DFT results

| compound | symmetry | system | theory | result |
|---|---|---|---|---|
| PbMgO3 | R3c | - | HSE06 | volume 11.9 Å³/atom |
| BaTi5O11 | #14 | Lu(Ti) | r2SCAN, against HSE06's band edges | defect's donor level, below the conduction-band bottom 3.08 eV; defect's acceptor level, above the valence-band top 1.20 eV; defect's deepest level, from the nearer band edge 1.20 eV |
| BaCuSn2 | Cmcm | (131) surface | r2SCAN | surface energy 0.58 J/m2 |
| PbI2 | #164 | (0001) facet | HSE06, as a correction to r2SCAN+rVV10 | ionisation energy by HSE06 6.40 eV; electron affinity by HSE06 at the most stable face 3.61 eV |
| Cs2LiGaP2 | #72 | - | r2SCAN+rVV10 | bulk modulus 25 GPa |
| InAlSe3 | #169 | neutral V(Al) | r2SCAN | change of the net moment by a vacancy 1 μB |
| MnAl2Si | #136 | - | r2SCAN | net moment 0.00 μB/atom |
| Ti4CO | #109 | (1 1 2) facet | r2SCAN | surface energy 2.42 J/m2 |
| Ag2MgGeS4 | #7 | - | r2SCAN+rVV10 | volume 22.1 Å³/atom |
| beta-Li3PO4 | - | - | r2SCAN | shear modulus 46 GPa; Young's modulus 115 GPa |
| alpha-ZrNI | - | - | r2SCAN+D4 | net moment 0.00 μB/atom |
| Bi2Si3O9 | #176 | - | HSE06 | net moment 0.00 μB/atom |